Computed values

According to r²SCAN+rVV10, the (001) surface of tetragonal Mg3Cd3Te2Se4 (P-4m2) has a surface energy γ of 0.56 J/m^2.

At the r²SCAN level, the (210) surface of tetragonal Ba3SrCa2Mo2O12 (P-4m2) shows a surface energy γ of 0.94 J/m^2.

At the r²SCAN+rVV10 level, the (001) surface of orthorhombic Cs3NaCd4Te6 (F222) shows a surface energy γ of 0.27 J/m^2.

At the r²SCAN level, the (101) surface of monoclinic Cs15NaPd8I16Cl32 (Cm) shows a surface energy γ of 0.12 J/m^2.

At the GGA-PBEsol level, the (10-14) surface of rhombohedral TmHfN2 (R-3m) shows a surface energy γ of 1.51 J/m^2.

At the r²SCAN level, the (101) surface of orthorhombic tin dioxide (SnO2) (Pbca) shows a surface energy γ of 1.47 J/m^2.

According to r²SCAN, the (11-20) surface of LuScO3 (P63cm) has a surface energy γ of 1.17 J/m^2.

According to r²SCAN, the (0001) surface of hexagonal Mo2Tc2C3 (P63/mmc) has a surface energy γ of 3.23 J/m^2.

At the r²SCAN+rVV10 level, the (11-1) surface of Ag2CdSnSe2S2 (Pm) shows a surface energy γ of 0.39 J/m^2.

According to r²SCAN+rVV10, the (001) surface of PbIF (P4/nmm) has a surface energy γ of 0.13 J/m^2.

At the r²SCAN+rVV10 level, the (101) surface of orthorhombic Zn2GaGeSiAs5 (C2221) shows a surface energy γ of 0.87 J/m^2.

At the r²SCAN+rVV10 level, the (101) surface of orthorhombic Ba3Pd(PF6)8 (Amm2) shows a surface energy γ of 0.13 J/m^2.

According to r²SCAN, the (101) surface of tetragonal RuBe8Ge7P16 (P-4) (remark: may be polar) has a surface energy γ of 1.20 J/m^2.

At the r²SCAN+rVV10 level, the (0001) surface of rhombohedral MgSi4C4O (R3m) (remark: may be polar) shows a surface energy γ of 2.73 J/m^2.

At the r²SCAN+rVV10 level, the (110) surface of tetragonal Cs3In2AlTe6 (I4/mcm) shows a surface energy γ of 0.26 J/m^2.

According to r²SCAN, the (0001) surface of rhombohedral Ti3Ir2C2 (R-3m) has a surface energy γ of 1.29 J/m^2.

At the r²SCAN level, the (010) surface of monoclinic Cs8W3TeO16 (Pm) shows a surface energy γ of 0.23 J/m^2.

According to r²SCAN, the (10-11) surface of trigonal Mn2SnO6 (P-31m) has a surface energy γ of 1.33 J/m^2.

At the r²SCAN level, the (40-3) surface of Sc2Zr3CoNi4Sn5 (C2) shows a surface energy γ of 1.61 J/m^2.

At the r²SCAN level, the (010) surface of monoclinic La2Y5Hf6N15 (Cm) shows a surface energy γ of 2.22 J/m^2.

According to r²SCAN, the (021) surface of orthorhombic HfGeSi (Cmcm) has a surface energy γ of 1.15 J/m^2.

At the r²SCAN level, the (101) surface of orthorhombic Sc2GeO5 (Pnma) shows a surface energy γ of 0.86 J/m^2.

At the r²SCAN+rVV10 level, the (112) surface of tetragonal Na4HgTe2 (P4/mmm) shows a surface energy γ of 0.35 J/m^2.

According to r²SCAN, the (101) surface of potarite (PdHg) (P4/mmm) has a surface energy γ of 0.85 J/m^2.

At the r²SCAN+rVV10 level, the (100) surface of tetragonal Sr4AcAsSe4 (I4/m) shows a surface energy γ of 0.69 J/m^2.

According to r²SCAN, the (013) surface of YWSbO6 (P2/c) (remark: perhaps lowered by a distortion) has a surface energy γ of 0.73 J/m^2.

According to r²SCAN, the (-111) surface of triclinic KAg3Ru2(SO4)6 (P-1) (remark: perhaps lowered by a distortion) has a surface energy γ of 0.26 J/m^2.

At the GGA-PBEsol level, the (103) surface of tetragonal Cu4O3(O2) (P-4m2) shows a surface energy γ of 0.79 J/m^2.

At the r²SCAN+D4 level, the (010) surface of orthorhombic Te2SO7 (Pmn21) shows a surface energy γ of 0.37 J/m^2.

According to r²SCAN, the (001) surface of tetragonal ScTiRu4AlSi (P4/mmm) has a surface energy γ of 2.15 J/m^2.

According to r²SCAN, the (001) surface of ZnAlAsTe (P-421m) has a surface energy γ of 0.48 J/m^2.

According to r²SCAN, the (011) surface of Sr4GeN4 (C2/c) (remark: perhaps lowered by a distortion) has a surface energy γ of 0.72 J/m^2.